Computed values

Crystal & System & Method & Remark & Result \\
\hline
an O vacancy near the interface of SiO2 on relaxed Si0.25Ge0.75(001) & 0.1 Å into the Si0.25Ge0.75 from interface 1, total charge 0, reaction: Si-Si + H2 → Si-H + H-Si & DFT-HSE06 & one path at one site in one model; the reactants have a lower arrangement; not checked against measurements & initial-state energy, E$_{IS}$, with the lone neutral site and H$_{2}$ in the gas phase as the energy zero 0.71 eV \\
an O vacancy near the interface of Al2O3 on Ge(001) & 0.4 Å into the amorphous Al2O3 from interface 1, the upper (001) face of Ge against Al2O3, total charge 0, reaction: among the atoms of the O vacancy + H2, a step that breaks Ge-H, Ge-H and Al-O and forms Ge-H, Ge-H, Ge-O, O-Al, Al-O and Al-H & DFT-HSE06 & one path at one site in one model; not checked against measurements & initial-state energy, E$_{IS}$, with the lone neutral site and H$_{2}$ in the gas phase as the energy zero 0.53 eV; ΔE$_{FS}$ vs. neutral site + H$_{2}$(g) 1.09 eV \\